DFT results

| Compound | System | Functional | Remark | Surface excess stress per side of the slab, parallel to the 7.11 Å cell axis (negative if compressive) [N/m] | Excess stress per surface transverse to the 7.11 Å cell edge (positive values tensile) [N/m] | Magnitude of the excess shear force per unit length per face along the 7.11 Å cell edge [N/m] |
|---|---|---|---|---|---|---|
| freestanding (111)-oriented HfO2 thin film 5 cation layers thick, cut from the ferroelectric orthorhombic Pca2_1 phase | polar axis c, 1×2 cell, with 1 × (OH⁻ added on the positive face and H⁺ added on the negative face) per 90 Å² cell | r²SCAN+rVV10 | not checked against measurements; includes the effect of the field from its faces' net charge | 4.48 | 3.34 | 0.09 |